First-principles data

PET-OMat-S (machine-learned potential) gives LaLuS2 [R3m] a c44 of 64.58 GPa, a VRH Poisson's ratio of 0.250, a longitudinal sound velocity vl (polycrystalline) of 4.649 km/s, a polycrystalline shear wave velocity of 2.683 km/s and a ΘD (elastic) of 313.3 K.
rVV10 predicts that rhombohedral ordered Zr0.75Ti0.25Te2 [R-3m] has a c44 of 4.16 GPa and a VRH Poisson's ratio of 0.322.
DFT-PBEsol gives tetragonal HfTi2Zn3 [P4/mmm] a c44 of 98.70 GPa and a VRH Poisson's ratio of 0.321.
PET-OMAD-S (machine-learned potential) gives MgZn5Se2Te4 [P3m1] a c44 of 16.56 GPa, a VRH Poisson's ratio of 0.315, a longitudinal sound velocity vl (polycrystalline) of 3.823 km/s, a polycrystalline shear wave velocity of 1.986 km/s and a ΘD (elastic) of 221.0 K.